compound & symmetry & case & functional & remark & shortest C–C distance [Å] & shortest C–Ru distance [Å] & shortest C–Si distance [Å] & shortest Ru–Ru distance [Å] & shortest Ru–Si distance [Å] & shortest Si–Si distance [Å] \\
\hline
cubic RuSi & Pm$\bar{3}$m & randomly distributed substitutional C on Ru sites, 12% of Ru sites, equivalent to 6.1 per 100 total lattice sites & PBEsol & the lattice partly rebuilt itself on relaxing & 2.69 & 2.06 & 1.74 & 2.73 & 2.25 & 2.45 \\